polar orthorhombic hafnium dioxide (space group Pca2₁), Sr atom occupying a Hf lattice site next to a Ta atom occupying a Hf lattice site; DFT-r2SCAN (remark: some electrons of Sr_Hf–Ta_Hf(-4) may be the host's own); pair binding energy ((Sr_Hf-Ta_Hf)⁻⁴ formed from Sr_Hf⁻² + Ta_Hf⁻², positive = bound) -0.07 eV